Simulation summary

crystal; symmetry; method; result
triclinic barium copper vanadium oxide BaCu2V2O8; P-1; r2SCAN+U; "V–O nearest-neighbor distance 1.66 Å; Cu–O nearest-neighbor distance 1.94 Å; Ba–O nearest-neighbor distance 2.80 Å"
monoclinic potassium tin selenide K2Sn2Se5; C2/c; r2SCAN+rVV10; "electron density-of-states effective mass 0.87 m0; effective conduction band density of states (300 K) 2e+19 per cm³; gap to the next-higher conduction band 0.03 eV; mh 1.2 m0; valence band DOS mass 1.8 m0; effective density of states at the valence band edge at room temperature 5.9e+19 per cm³"